First-principles data

Q: What does r2SCAN meta-GGA give for Ag2Hg2GeO5 in C2?
A: The calculated density is 8.36 g/cm³, the formation energy ΔEcp relative to the most competing phases is 12 meV/atom and the cohesive energy of the solid is 3.22 eV/atom.

Task: estimate the r2SCAN+rVV10 result for CuMg₂InSe₄ in No. 8.
Answer: gravimetric O₂ uptake in the first step 2.9 %